optB88-vdW//rev-vdW-DF2 run on reaction Si2H6* → 2 SiH3* on Ni/Si-terminated NiSi(111) precovered with 2.6 Si per nm², 1.16 nm² cell (remark: the same calculation in rev-vdW-DF2 missed its lab check on clean surfaces' barriers) finished: ETS − EIS, with the adsorbed reactant as initial state = 0.86 eV, Ea,rev (from separately adsorbed products) = 1.80 eV, energy of the activated complex relative to the reactant in the gas phase = 0.38 eV
rev-vdW-DF2 run on reaction Al(CH3CH(CH2)CH3)* → Al* + CH3CH(CH2)CH3* on Al-terminated γ-TiAl(110) (remark: this method missed its lab check) finished: ETS − EIS, with the adsorbed reactant as initial state = 1.23 eV
rev-vdW-DF2 run on surface reaction cyclo[C(CH(CH3)2)CHCHC(CH3)(O)CHCH](a) → cyclo[C(C(CH3)2)CHCHC(CH3)(O)CHCH](a) + H(a) on the Ru(10-11) facet (remark: this method missed its lab check) finished: ETS − EIS, with the adsorbed reactant as initial state = 0.19 eV
r2SCAN+rVV10//rev-vdW-DF2 run on SiHOH* → OH* + SiH* on W(110) (remark: the same calculation in rev-vdW-DF2 missed its lab check) finished: ETS − EIS, with the adsorbed reactant as initial state = 0.83 eV
rev-vdW-DF2 run on Ir(C2H4)(CO)3(a) → Ir(CO)3(a) + C2H4(a), IrAl(110), Al/Ir termination (remark: this method missed its lab check; the barrier may be too low, as DFT didn't follow the whole path; the barrier may be far too high, as the path may not begin at the reactant's lowest pose) finished: ETS − EIS, with the adsorbed reactant as initial state = 0.76 eV
RPBE//rev-vdW-DF2 run on the reaction CH2OH* → CHOH* + H* on Si-terminated Mo3Si(110) finished: ETS − EIS, with the adsorbed reactant as initial state = 0.94 eV
RPBE//rev-vdW-DF2 run on CH2CHCH(CH2)O* dissociation to CH2CHCHCH2* + O* at the (111) surface of iridium finished: ETS − EIS, with the adsorbed reactant as initial state = 1.11 eV
rev-vdW-DF2 run on *CH2CNCH → *CH2CNC + *H on RuAl(100) (Al-terminated) (remark: this method missed its lab check; the program warned about an electronic state; the barrier may be far too high, as the path may not begin at the reactant's lowest pose) finished: ETS − EIS, with the adsorbed reactant as initial state = 1.42 eV
optB88-vdW//rev-vdW-DF2 run on reaction Mo(C6H6)2* → Mo(cyclo[CCHCHCHCHCH])(C6H6)* + H* on Mo(110) (remark: the same calculation in rev-vdW-DF2 missed its lab check) finished: ETS − EIS, with the adsorbed reactant as initial state = 0.69 eV, energy of the activated complex relative to the reactant in the gas phase = -1.19 eV
rev-vdW-DF2 run on dissociation of adsorbed AlH(N(CH3)2) into adsorbed AlH and adsorbed N(CH3)2 on Al/Co-terminated CoAl(110) (remark: this method missed its lab check) finished: ETS − EIS, with the adsorbed reactant as initial state = 1.24 eV
optB88-vdW//rev-vdW-DF2 run on I loss from MoOI* to give MoO* and I* on the Si-terminated (10-11) facet of hexagonal-phase MoSi2 (remark: the same calculation in rev-vdW-DF2 missed its lab check) finished: ETS − EIS, with the adsorbed reactant as initial state = 0.86 eV
r2SCAN+rVV10//rev-vdW-DF2 run on SiCl2F_ad → SiCl2_ad + F_ad on RhSi(011) (MnP-type, Si-terminated, axes b < a < c) (remark: the same calculation in rev-vdW-DF2 missed its lab check) finished: ETS − EIS, with the adsorbed reactant as initial state = 0.33 eV
rev-vdW-DF2 run on cyclo[CCH2CCHCHCHCHCH]* → cyclo[CCCH2CCHCHCHCH]* + H* on Si-terminated PtSi(011) (b < a < c) (remark: this method missed its lab check) finished: ETS − EIS, with the adsorbed reactant as initial state = 1.26 eV
optB88-vdW//rev-vdW-DF2 run on surface dissociation step NiI2* + * → NiI* + I* on Al/Ni-terminated NiAl(110) (remark: the same calculation in rev-vdW-DF2 missed its lab check) finished: ETS − EIS, with the adsorbed reactant as initial state = 0.42 eV
optB88-vdW//rev-vdW-DF2 run on the reaction SiH2I2* → SiHI2* + H* on Cu(111) (remark: the same calculation in rev-vdW-DF2 missed its lab check; an adsorbate has partly split; the barrier may be far too high, as the path may not begin at the reactant's lowest pose; it probably has a faster way to split; only an estimate, as no saddle converged; a reactant or product has no intact minimum) finished: ETS − EIS, with the adsorbed reactant as initial state = 0.68 eV
r2SCAN+rVV10//rev-vdW-DF2 run on dissociation of CHNH2* into NH2* and CH* on Mo/N-terminated β-Mo2N(001) (remark: the same calculation in rev-vdW-DF2 missed its lab check) finished: ETS − EIS, with the adsorbed reactant as initial state = 0.54 eV
optB88-vdW//rev-vdW-DF2 run on the reaction CH3NHC* → CH3NC* + H* on Ni-terminated δ-Ni2Si(100) (axes b < a < c) (remark: the same calculation in rev-vdW-DF2 missed its lab check) finished: ETS − EIS, with the adsorbed reactant as initial state = 1.05 eV
r2SCAN+rVV10//rev-vdW-DF2 run on surface dissociation step HCN* + * → CH* + N* on Co/Si-terminated CoSi(100) (remark: the same calculation in rev-vdW-DF2 missed its lab check; the slab's lower magnetic state isn't used) finished: ETS − EIS, with the adsorbed reactant as initial state = 1.29 eV, energy of the activated complex relative to the reactant in the gas phase = -0.20 eV
rev-vdW-DF2 run on the reaction CH4* → CH3* + H* on Si-terminated CoSi2(111) (remark: this method missed its lab check; the barrier may be too low, as DFT didn't follow the whole path) finished: ETS − EIS, with the adsorbed reactant as initial state = 1.27 eV, energy of the activated complex relative to the reactant in the gas phase = 1.15 eV
r2SCAN+rVV10//rev-vdW-DF2 run on *AlBrCl2 → *AlCl2 + *Br on Al3Ti(110) (Al-terminated) (remark: the same calculation in rev-vdW-DF2 missed its lab check) finished: ETS − EIS, with the adsorbed reactant as initial state = 0.19 eV, energy of the activated complex relative to the reactant in the gas phase = -2.01 eV
rev-vdW-DF2 run on TaN(10-11) surface reaction Ta(CH3)3Cl* → Ta(CH3)3* + Cl* (ε phase, N-terminated slab) (remark: this method missed its lab check) finished: ETS − EIS, with the adsorbed reactant as initial state = 0.09 eV
RPBE//rev-vdW-DF2 run on HCHO* dissociation to CH2* + O* at the (211) surface of rhodium finished: ETS − EIS, with the adsorbed reactant as initial state = 1.25 eV, energy of the activated complex relative to the reactant in the gas phase = 0.41 eV
RPBE//rev-vdW-DF2 run on the reaction HN(CH3)2* → N(CH3)2* + H* on Si/Ti-terminated C54-TiSi2(131) (axes a < b < c) finished: ETS − EIS, with the adsorbed reactant as initial state = 1.00 eV, energy of the activated complex relative to the reactant in the gas phase = 0.06 eV
optB88-vdW//rev-vdW-DF2 run on CH2CHCHC* dissociation to CHCHCHC* + H* at the (111) surface of nickel (remark: the same calculation in rev-vdW-DF2 missed its lab check) finished: ETS − EIS, with the adsorbed reactant as initial state = 0.74 eV